r2SCAN run on Ta substituting for Al at the Σ3 (112)[1-10] symmetric tilt grain boundary in RhAl with the CsCl structure, substituting on the most compressed Al site, one solute atom per 0.87 nm² (remark: not checked against measurements) finished: segregation energy from a substitutional site in bulk RhAl (negative if bound) = -0.51 eV
PBE0-D3(BJ)//ωB97X-D3(BJ) run on gas-phase ion-pair formation e⁻ + Zr(NHMe)(NMe2)3 → Zr(NMe2)3⁺ + NHMe⁻ + e⁻ (remark: not checked against measurements) finished: thermochemical threshold energy at 0 K = 8.71 eV
HSE06 ΔSCF on r2SCAN+rVV10 geometries run on hydroxylated α-cristobalite SiO2(101) (single silanols, 4.9 OH/nm²), N atom (in C4H14HfN3; bonded to 2 C and Hf; one of 2 alike) of the adsorbed product of the step O-Hf(C5H5)(NMe2)2* + NH3 → O-Hf(NH2)(NMe2)2* + CpH (earlier: HfCp(NMe2)3 binds at O-H and loses NMe2 as HNMe2), coverage 0.61 per nm² (remark: not checked against measurements; the product may have lower forms) finished: core-level N 1s binding-energy shift (relative to N bonded to 2 C and Hf in gaseous HfCp(NMe2)3, a mean over 3 such atoms) = 0.19 eV
HSE06 on r2SCAN geometries run on InAlP2:Be (P-4m2, 12.5% of Al sites, [Be] = 1.4×10²¹ cm⁻³), ordered alloy, periodic array of neutral dopants, at the undoped r2SCAN lattice, no spin-orbit coupling (remark: not checked against measurements) finished: dopant scattering potential for holes (rms matrix element times cell volume, between states 0.78 Å⁻¹ apart and 0.21 eV from the band edge) = 36 eV Å³